crystal & system & theory & remark & ground-state Bader charge of Hf [e] & atoms-in-molecules (AIM) charge on Hf with the core vacancy present and its charge counted [e] \\
\hline
hydroxylated monoclinic HfO2(-111), with 2.3 terminal OH and 2.3 bridging OH per nm² & surface Hf atom (bonded to 5 O, and to Cl of the adsorbate; 1.6 Å below the adsorbate-free surface's top heavy atom) beside intact adsorbed WCl6, coverage 0.76 per nm² & r2SCAN on r2SCAN+rVV10 geometries & at best metastable, as a reacted form is lower; a bond of the surface opens & 2.59 & 2.72 \\